Calculated properties

- Fe4Al3 (space group I4/mmm), (001) surface, 9.8 Å film: LDA net spin moment 1.27 Bohr magnetons per atom
- Cu4Al3 (space group R3m): EAM (force field) (remark: without LO-TO splitting) highest Γ-point phonon frequency 322 cm-1
- Sc3Ru2Co (space group P4/mmm): PBEsol (remark: without LO-TO splitting) highest Γ-point phonon frequency 301 cm-1
- MgLa2Y (space group I-4m2), (100) surface, 4.9 Å film: r2SCAN+rVV10 workfunction 2.76 eV